Computed values

formula & space group & case & theory & average electron effective mass m$_{e}$* from G0W0 [m_e] \\
\hline
InSiTe$_{3}$ & P$\bar{3}$1m & start: r²SCAN, carriers: electrons & G0W0@r²SCAN, with spin-orbit coupling where it matters, averaged at 300 K, over all directions & 0.34 \\